r2SCAN meta-GGA run on MnAlGe [Pnma], neutral Mn_Ge defect, 24-atom supercell, elemental reference states (remark: doubtful: the cells may be in different spin or electronic states, so their differences needn't come from the stated change) finished: defect formation energy = 0.98 eV
HSE06 hybrid DFT run on Y4PdZn2Al, (10-10) film, about 7 Å thick ({211} on the underlying cubic axes), with Sn for the outermost Al finished: theoretical band gap = 0.00 eV
DFT (PBEsol) run on In7GaAs8 [P2], Ge substituting for As (site 4 of 4), 1 in 16 finished: substitutional energy = 1.05 eV
vdW-DF3-opt2 run on YCu2Si2 [Fmmm] finished: atomic volume = 15.5 A^3/atom
DFT (PBEsol) run on La2Zn4SnGe3 [C222], Si_Ge defect (4-fold site), substitution level 1/9 finished: D(E) averaged from about 0.4 eV below to about 0.4 eV above EF = 0.414 states/eV per atom
HSE06 hybrid DFT run on MoTe2 [P-6m2], nanosheet, number of layers: 2 finished: theoretical band gap = 1.43 eV; vs measured: MoTe2 (phase not stated): optical gap = 1.1 eV (monolayer, A-exciton energy)
MACE-MPA-0 (machine-learned potential) run on Ba3Sr3Ge2O2 [R-3m] finished: bulk modulus = 45 GPa
HSE06 hybrid DFT run on AlHfNbO6 [P42nm], neutral Nb vacancy, 36-atom cell finished: theoretical width of the largest electronic gap close to EF = 1.908 eV, theoretical ε(lowest unoccupied) − ε(highest occupied) = 1.908 eV, total magnetic moment per cell = 5 μ_B, highest spin magnetic moment among all atomic sites = 1.111 μ_B
r2SCAN meta-GGA run on VAu [P2_1/m], (010) slab, slab thickness = 5.5 Å finished: specific surface energy = 1.39 J/m²
DFT (PBEsol) run on Pt5SnSb [P4/mmm] finished: D(E) averaged from about 0.4 eV below to about 0.4 eV above EF = 0.387 states/eV per atom
HSE03 run on Mg9Si5 [P6_3/m], Ni_Mg defect (11-fold site), substitution level 1/18 finished: D(E) averaged from about 0.4 eV below to about 0.4 eV above EF = 0.196 states/eV per atom
optB86b-vdW run on HfPt2S3Se3 [Cm] finished: me* = 0.43 m₀